## Cd1 Ge1 Yb1 in P31m, No. 157, In-for-Cd substitution, substitution level 1/9
DFT-PBEsol results
energy of substitution: 0.32 eV

## Ag2 Pt1 Y1 in I4/mmm, No. 139, Mg-for-Ag substitution, substitution level 1/18
DFT-HSE06 results
energy of substitution: -0.19 eV

## Nb1 Sb4 V1 in Cm, No. 8, Ti-for-Nb substitution, substitution level 1/6
TM results
remark: doubtful: it includes the strain energy of another functional's geometry
energy of substitution: -0.23 eV

## In2 O6 Sn1 Zn1 in R3, No. 146, Ge-for-Sn substitution, substitution level 1/7
DFT-r2SCAN results
energy of substitution: 0.18 eV

## chalcostibite copper antimony disulphide, C-for-S substitution (3-fold site), substitution level 1/16
DFT-r2SCAN results
energy of substitution: 4.25 eV

## Ga3 N1 P1 Sb1 in C2, No. 5, Te-for-Sb substitution, substitution level 1/5
DFT-r2SCAN results
energy of substitution: -0.34 eV

## Mo3 Ta4 in I4/mmm, No. 139, Hf-for-Ta substitution (14-fold site), substitution level 1/20
DFT-PBEsol results
energy of substitution: 0.53 eV

## Be2 F8 K2 Sr1 in R-3m, No. 166, Li-for-Be substitution, substitution level 1/8
DFT-PBEsol results
energy of substitution: 5.38 eV

## Ga2 Pd4 Sc1 Zr1 in P-6m2, No. 187, Ag-for-Pd substitution (next to 3 Ga, 4 Pd, 3 Sc and 1 Zr), substitution level 1/16
mBEEF results
remark: doubtful: it includes the strain energy of another functional's geometry
energy of substitution: 1.27 eV

## LiRaAgAs2 in I-4m2, S substituting for As, 1 in 10
SOGGA11 results
energy of substitution: -0.64 eV

## stannite Cu2CdSiTe4 in I-42m, No. 121, Mn-for-Cu substitution, substitution level 1/8
DFT-r2SCAN results
energy of substitution: 0.24 eV

## C2 In1 P1 Ti4 in P-6m2, No. 187, Mg-for-Ti substitution (site 2 of 2), substitution level 1/16
DFT-r2SCAN results
energy of substitution: 2.22 eV

## YRu6As4 in P-6m2, Pb substituting for As (9-fold site), 1 in 12
vdW-DF3-opt1 results
energy of substitution: 3.37 eV

## Ag1 Sn1 Y2 in P4/mmm, No. 123, Cu-for-Ag substitution, substitution level 1/8
DFT-r2SCAN results
energy of substitution: 0.16 eV

## Cs1 H6 Li2 N3 in Cmcm, No. 63, P-for-N substitution (5-fold site), substitution level 1/12
DFT-PBEsol results
energy of substitution: 0.97 eV

## Ge6 Y5 in Cmmm, No. 65, Si-for-Ge substitution (9-fold site), substitution level 1/18
MACE-MPA-0 (machine-learned potential) results
energy of substitution: 0.14 eV